[PBEsol+D3(BJ)] K₄AgAuBr₁₀ (P4mm) (remark: doubtful: it includes the strain energy of another functional's geometry): energy relative to the composition-weighted average of K₂AgBr₅ and K₂AuBr₅ in their I4mm forms = -0.235 meV atom⁻¹